crystal, system, functional, remark, result
α-cristobalite SiO2(101) with 4.9 single silanols per nm², "etch step (*O)2(*S)SiF + HF(g) + HF(g) → (*O)(*S)SiF2 + *OH + HF(g) (HF breaking the Si-O back bond, with a second HF as the proton's relay; S in place of one of the site's O neighbours), 1.63 nm² cell", ωB97M-V//r2SCAN+rVV10, not checked against measurements; a better way to the gas may need less, desorption energy of the product molecule 0.56 eV
chlorine-terminated Si(001)-2×1 surface, "reaction SiH4(g) + Cl* → SiH3* + HCl(g) (exchange with a surface group; the two bonds swap partners) at a surface Si atom, slab model with a 2.36 nm² lateral cell", RPBE//r2SCAN+rVV10, not checked against measurements; includes a rearrangement after desorption; other bonds change too, desorption energy E_des (gaseous product) -0.89 eV
"hydroxylated monoclinic HfO2(-111), with 2.3 terminal OH and 2.3 bridging OH per nm²", "reaction O-H* + Ir(acac)3 → O-Ir(acac)2* + Hacac (first ligand exchange), 1.31 nm² cell", rev-vdW-DF2//r2SCAN+rVV10, not checked against measurements, desorption energy E_des (gaseous product) 1.63 eV
clean AlN(101̄0) slab, "etch step *NH2 + *NH → *N + NH3(g) (NH3 forming from NH2 and a neighbouring NH; once the site has reacted with 3 HCl), periodic surface cell, 0.93 nm² in area", rev-vdW-DF2//r2SCAN+rVV10, not checked against measurements; a better way to the gas may need less, desorption energy of the product molecule 1.44 eV
"hydroxylated tetragonal SrTiO3(001), SrO-ended, with 3.3 OH that bridge two Sr and 3.3 lattice OH per nm²", "etch step *Sr + *OH + HCl(g) → *Sr-Cl + H2O(g) (HCl turning OH into H2O, with its Cl going to Sr), periodic surface cell, 1.21 nm² in area", HSE06-D3(BJ)//r2SCAN+rVV10, "not checked against measurements; a better way to the gas may need less; the surface is metastable, as it has a lower form", desorption energy of the product molecule 1.21 eV
(0001) LaF₃, "ligand transfer F* + SiHCl(CH3)2 → Cl* + SiHF(CH3)2, which hands Cl to a top La atom (originally bonded to 9 F), periodic surface cell, 1.33 nm² in area", r2SCAN+rVV10, not checked against measurements; includes a rearrangement after desorption, desorption energy of the product molecule -0.20 eV
(111) surface of iridium carrying 1.0 Cl per nm² on the terrace, "etch step *Ir + *Cl → IrCl(g) (the Ir is an adatom, and takes Cl from the terrace), periodic surface cell, 1.02 nm² in area", RPBE//r2SCAN+rVV10, not checked against measurements; the open-shell product is less sure, desorption energy of the product molecule 3.96 eV; E_des (from the most stable adsorbed form found) 4.88 eV
Cl-passivated Si₀.₇₅Ge₀.₂₅(001)-(2×1) strained to the Si lattice constant (−1.0%), "reaction SiH4(g) + Cl* → H* + SiH3Cl(g) (exchange with a surface group; the two bonds swap partners) at a surface Si atom, slab model with a 2.36 nm² lateral cell", ωB97M-V//r2SCAN+rVV10, not checked against measurements; includes a rearrangement after desorption; one random arrangement of the alloy, desorption energy E_des (gaseous product) 0.11 eV
Ru(0001) with 1.0 F per nm² on its terrace, "etch step *RuF3 + *F → RuF4(g) (the Ru is an adatom, and takes F from the terrace), 1.01 nm² cell", r2SCAN+rVV10, not checked against measurements; a structure isn't fully relaxed; the open-shell product is less sure, desorption energy of the product molecule 4.05 eV; E_des (from the most stable adsorbed form found) 4.17 eV
(0001)-oriented β-Si₃N₄ covered by NH₂ and NH species at respective areal densities of 6.0 and 6.0 per nm², "etch step (*N)2SiF2 + HF(g) + iPrOH(g) → (*N)SiF3 + *NH + CH3(CH(CH3)(OH))(g) (HF breaking the Si-N back bond, with iPrOH as the proton's relay; once the site has reacted with 1 HF; the site also has a dative bond to *NH2), simulation box with 1.50 nm² in-plane area", r2SCAN+rVV10, not checked against measurements; a better way to the gas may need less, desorption energy E_des of the volatile product 0.59 eV
"hydroxylated monoclinic ZrO2(001), with 7.5 bridging OH per nm²", "etch step *Zr + *OH + HCl(g) → *Zr-Cl + H2O(g) (HCl turning OH into H2O), simulation box with 1.07 nm² in-plane area", RPBE//r2SCAN+rVV10, not checked against measurements; a better way to the gas may need less, desorption energy E_des of the volatile product 0.27 eV
(0001) surface of cobalt carrying 4.8 Br per nm² on the terrace, "etch step *CoBr + *Br → CoBr2(g) (the Co is an adatom, and takes Br from the terrace), periodic surface cell, 0.84 nm² in area", rev-vdW-DF2//r2SCAN+rVV10, not checked against measurements; the open-shell product is less sure; the product is barely a minimum, desorption energy of the product molecule 3.02 eV